Simulation summary

crystal & space group & case & theory & calculated Eg [eV] \\
\hline
MgZnSn2O6 & R3 & -1.2% biaxial strain in the (0001) plane & HSE06@PBE & 3.89 \\
Na6Cl5I & Cmmm, No. 65 & +1.5% (001) biaxial strain, out-of-plane dimension fixed & HSE06@PBE & 5.60 \\